{"formula": "Ba2H3Br", "sg": "P-3m1", "case": "shear strain of +3% between the [11-20] and [1-100] directions", "xc": "LDA", "theoretical band gap [eV]": 2.10}
{"formula": "PbMg2CdTeSSe2", "sg": "P1", "xc": "r2SCAN", "mean clamped-ion dielectric constant": 6.085, "n_avg (long-wavelength limit, mean over directions)": 2.467}
{"formula": "CaCo2SiGa", "sg": "I4mm", "case": "in the unit cell of CaCo2SiSb", "xc": "HSE06", "theoretical band gap [eV]": 0.00}
{"formula": "TaVO5", "sg": "P-1", "xc": "r2SCAN+D3(BJ)", "mixing energy relative to Ta2O5 and V2O5 in the C2/c structure [meV atom⁻¹]": 22.29}
{"formula": "Zr2TaCN", "sg": "C2", "xc": "HSE12s", "DOS within ~0.2 eV of EF [states/eV per atom]": 0.267}
{"formula": "KSeO2Cl", "sg": "P2_1/m", "xc": "r2SCAN", "remark": "doubtful", "mh* (harmonic average over directions) [m0]": 0.834}
{"formula": "La2RuSe", "sg": "R-3m", "xc": "MACE-MPA-0 (machine-learned potential)", "cell volume per atom [Å³ per atom]": 27.5}
{"formula": "HfPbSi2CGe3", "sg": "Cm", "xc": "LDA", "DOS within ~0.2 eV of EF [states/eV per atom]": 0.186}
{"formula": "SrRhSi6", "sg": "P4/mmm", "xc": "PET-MAD-S 1.6 (machine-learned potential)", "incompressibility [GPa]": 100}
{"formula": "Mn7Al2", "sg": "P-3m1", "xc": "OFR2", "remark": "doubtful", "net spin moment [Bohr magnetons per atom]": 0.28}
{"formula": "Mg2PbGePAs3", "sg": "P1", "case": "in the unit cell of Mg2SnPbPAs3", "xc": "HSE06", "theoretical band gap [eV]": 0.84}
{"formula": "Sc4Zn3Si", "sg": "R-3m", "xc": "HSE06", "theoretical band gap [eV]": 0.00}